N in place of C at the interface of TiC(111) on 4H-SiC(000-1), 3.05×10¹⁴ per cm²
functional: HSE
remark: a lone dopant may differ; an idealized interface; the same calculation in r2SCAN failed its lab check on Si and Ge
segregation energy referenced to the 4H-SiC interior (negative favours the interface): -1.83 eV
interfacial segregation energy relative to bulk TiC: 0.70 eV
impurity energy difference between bulk TiC and bulk 4H-SiC, E(TiC) − E(4H-SiC): -2.52 eV
change in n-type Schottky barrier height (doped − undoped): 0.04 eV